Calculated properties

With LAK on r2SCAN geometries, we obtain for an O atom (bonded to 2 In and 1 Zn; to 2 In and 2 Zn without the defect; 2.23 Å from the defect) at an O vacancy (charge +2; the missing O was bonded to 2 In and 2 Zn; nearest metals In at 2.4 Å, Zn at 2.4 Å, In at 2.4 Å, Zn at 2.5 Å and Zn at 3.2 Å) in a-InGaZnO₄ model prepared by cooling at 270 K/ps (remark: such values missed their lab check; a learned potential made the glass) a quadrupole coupling C_Q of ¹⁷O of 4.14 MHz.